r2SCAN run on amorphous InGaZnO4 generated with a cooling rate of 270 K/ps, In atom (bonded to 5 O; 2.48 Å from the defect) at an O vacancy holding one H (charge +1; as H on metal; the missing O was bonded to 1 In and 2 Ga; nearest metals Ga at 1.8 Å, Ga at 2.0 Å, In at 2.5 Å, In at 3.2 Å and Zn at 3.2 Å) (remark: not checked against measurements; a learned potential made the glass; includes a lasting rearrangement of the glass; without the cell's charged background, about 0.2 eV higher per unit of positive charge; with the core hole its sign may differ) finished: initial-state ΔBE(In 1s) vs. the In mean in the defect-free film = 0.51 eV, initial-state contribution to the In 1s binding energy shift, referenced to the same atom with no defect present = 0.22 eV
r2SCAN run on amorphous mixed oxide of indium, gallium and zinc in the atomic proportions 3:1:2, In atom (bonded to 5 O; 3.62 Å from the defect) at interstitial H (charge +1; as a hydroxyl; nearest metals In at 2.5 Å, Zn at 2.5 Å, Zn at 2.5 Å, Ga at 2.7 Å and Ga at 3.0 Å) (remark: not checked against measurements; a learned potential made the glass; without the cell's charged background, about 0.2 eV higher per unit of positive charge; with the core hole its sign may differ) finished: initial-state ΔBE(In 1s) vs. the In mean in the defect-free film = 0.16 eV, initial-state contribution to the In 1s binding energy shift, referenced to the same atom with no defect present = -0.09 eV
r2SCAN run on amorphous In-Zn oxide (In:Zn = 1:1), In atom (bonded to 5 O; to 6 O without the defect; 2.20 Å from the defect) at an O vacancy (charge 0; the missing O was bonded to 2 In and 1 Zn; nearest metals In at 1.7 Å, Zn at 2.0 Å, In at 2.2 Å, In at 3.1 Å and Zn at 3.8 Å) (remark: not checked against measurements; a learned potential made the glass; with the core hole its sign may differ) finished: initial-state ΔBE(In 1s) vs. the In mean in the defect-free film = -0.10 eV, initial-state contribution to the In 1s binding energy shift, referenced to the same atom with no defect present = 0.54 eV
r2SCAN run on amorphous mixed oxide of indium, gallium and zinc in the atomic proportions 1:1:2, In atom (bonded to 5 O; to 6 O without the defect; 3.66 Å from the defect) at an O vacancy (charge +2; the missing O was bonded to 2 In and 2 Zn; nearest metals Zn at 2.1 Å, In at 2.1 Å, In at 2.5 Å, Zn at 2.7 Å and Zn at 3.3 Å) (remark: not checked against measurements; a learned potential made the glass; without the cell's charged background, about 0.2 eV higher per unit of positive charge; with the core hole its sign may differ) finished: initial-state ΔBE(In 1s) vs. the In mean in the defect-free film = 0.28 eV, initial-state contribution to the In 1s binding energy shift, referenced to the same atom with no defect present = 0.29 eV
r2SCAN run on amorphous InZnO_x (In/Zn = 5/1), In atom (bonded to 5 O; 2.82 Å from the defect) at interstitial H (charge +1; as a hydroxyl; nearest metals In at 2.6 Å, In at 2.7 Å, In at 2.7 Å, In at 2.8 Å and In at 3.0 Å) (remark: not checked against measurements; a learned potential made the glass; without the cell's charged background, about 0.2 eV higher per unit of positive charge; with the core hole its sign may differ) finished: initial-state ΔBE(In 1s) vs. the In mean in the defect-free film = 0.48 eV, initial-state contribution to the In 1s binding energy shift, referenced to the same atom with no defect present = 0.23 eV
r2SCAN run on amorphous InGaO_x (In/Ga = 1/1), In atom (bonded to 6 O; 3.71 Å from the defect) at an O vacancy holding one H (charge +1; as H on metal; the missing O was bonded to 1 In and 2 Ga; nearest metals Ga at 1.8 Å, Ga at 2.2 Å, In at 2.5 Å, Ga at 2.8 Å and In at 3.6 Å) (remark: not checked against measurements; a learned potential made the glass; without the cell's charged background, about 0.2 eV higher per unit of positive charge; with the core hole its sign may differ) finished: initial-state ΔBE(In 1s) vs. the In mean in the defect-free film = -0.48 eV, initial-state contribution to the In 1s binding energy shift, referenced to the same atom with no defect present = 0.11 eV
r2SCAN run on amorphous mixed oxide of indium, gallium and zinc in the atomic proportions 2:1:2, In atom (bonded to 6 O; to 5 O without the defect; 3.87 Å from the defect) at interstitial H (charge -1; as H on metal; nearest metals Zn at 1.6 Å, In at 2.1 Å, Zn at 2.5 Å, Ga at 2.5 Å and Zn at 3.2 Å) (remark: not checked against measurements; a learned potential made the glass; usually not the lowest form at this charge; includes a lasting rearrangement of the glass; without the cell's charged background, about 0.2 eV higher per unit of positive charge; with the core hole its sign may differ) finished: initial-state ΔBE(In 1s) vs. the In mean in the defect-free film = -0.24 eV, initial-state contribution to the In 1s binding energy shift, referenced to the same atom with no defect present = -0.07 eV
r2SCAN run on amorphous mixed oxide of indium, gallium and zinc in the atomic proportions 4:2:3, In atom (bonded to 6 O; 2.51 Å from the defect) at interstitial H (charge -1; as a hydroxyl; nearest metals In at 2.3 Å, In at 2.5 Å, Zn at 2.5 Å, In at 2.6 Å and In at 2.8 Å) (remark: not checked against measurements; a learned potential made the glass; metals trap two of the electrons, and in HSE06 such forms are almost never as stable as charge +1; without the cell's charged background, about 0.2 eV higher per unit of positive charge; with the core hole its sign may differ) finished: initial-state ΔBE(In 1s) vs. the In mean in the defect-free film = 0.02 eV, initial-state contribution to the In 1s binding energy shift, referenced to the same atom with no defect present = 0.15 eV